At the SevenNet-l3i5 (machine-learned potential) level, HfZr3O8 (P1) shows a bulk modulus of 180 GPa.
At the DFT-PBEsol level, lithium indium oxide (LiInO2) (R-3m, #166) shows a bulk modulus of 102 GPa.
According to PET-OMat-S (machine-learned potential), Ge2V2Te5 (P-3m1, #164) has a bulk modulus of 26 GPa.
According to PET-MAD-S 1.6 (machine-learned potential), CdHg3STe3 (Pmm2, #25) has a bulk modulus of 42 GPa.
At the DFT-PBE level, CsAu3Se2 (P-3m1, #164) shows a bulk modulus of 7 GPa.